Calculations on an O atom (bonded to 2 In and 1 Ga; 1.84 Å from the defect) at an O vacancy holding two H (charge +2; as one H on metal and a hydroxyl; the missing O was bonded to 3 Ga; nearest metals Ga at 1.6 Å, Ga at 2.1 Å, Ga at 2.7 Å, Ga at 2.9 Å and In at 3.4 Å) in non-crystalline InGaZnO4 formed by cooling at 3 kelvin per picosecond with r2SCAN (remark: not checked against measurements; a learned potential made the glass; includes a lasting rearrangement of the glass; without the cell's charged background, about 0.2 eV higher per unit of positive charge; with the core hole its sign may differ) yield an O 1s binding energy shift in the initial-state approximation, relative to the O mean in the pristine film of -0.61 eV and a ΔEB(O 1s, initial state) with respect to the same site in the defect-free cell of 0.26 eV.
Calculations on an O atom (bonded to 4 In; 3.84 Å from the defect) at an O vacancy (charge 0; the missing O was bonded to 2 In and 2 Zn; nearest metals In at 1.7 Å, Zn at 2.2 Å, In at 2.4 Å, Zn at 2.6 Å and Zn at 3.3 Å) in amorphous InZnO_x (In/Zn = 2/1) with r2SCAN (remark: not checked against measurements; a learned potential made the glass; with the core hole its sign may differ) yield an O 1s binding energy shift in the initial-state approximation, relative to the O mean in the pristine film of 0.37 eV and a ΔEB(O 1s, initial state) with respect to the same site in the defect-free cell of 0.01 eV.
With r2SCAN, we obtain for an O atom (bonded to 2 In and 1 Zn; 3.46 Å from the defect) at interstitial H (charge -1; as a hydroxyl; nearest metals Zn at 2.2 Å, In at 2.4 Å, In at 2.6 Å, In at 2.7 Å and Ga at 3.0 Å) in amorphous In-Ga-Zn-O (In:Ga:Zn = 3:1:2) (remark: not checked against measurements; a learned potential made the glass; metals trap two of the electrons, and in HSE06 such forms are almost never as stable as charge +1; without the cell's charged background, about 0.2 eV higher per unit of positive charge; with the core hole its sign may differ) an O 1s binding energy shift in the initial-state approximation, relative to the O mean in the pristine film of -0.42 eV and a ΔEB(O 1s, initial state) with respect to the same site in the defect-free cell of -0.06 eV.
With r2SCAN, we obtain for an O atom (bonded to 3 Ga; 3.48 Å from the defect) at an O vacancy holding one H (charge +1; as H on metal; the missing O was bonded to 3 Ga; nearest metals Ga at 1.7 Å, Ga at 1.9 Å, Ga at 2.5 Å, Ga at 3.1 Å and Ga at 3.5 Å) in amorphous-phase Ga2O3 (remark: not checked against measurements; a learned potential made the glass; without the cell's charged background, about 0.2 eV higher per unit of positive charge; with the core hole its sign may differ) an O 1s binding energy shift in the initial-state approximation, relative to the O mean in the pristine film of 0.03 eV and a ΔEB(O 1s, initial state) with respect to the same site in the defect-free cell of 0.01 eV.